Simulation summary

| Formula | System | Functional | Remark | Segregation energy from substitutional solution in bulk copper (negative when the solute is bound) [eV] |
|---|---|---|---|---|
| Mn at the [-111] Σ13 (431) symmetric tilt grain boundary in fcc Cu | Cu substitutional site, 3.1 Å off the boundary plane, 1 solute/0.98 nm² | DFT (r2SCAN) | this method missed its lab check | -0.10 |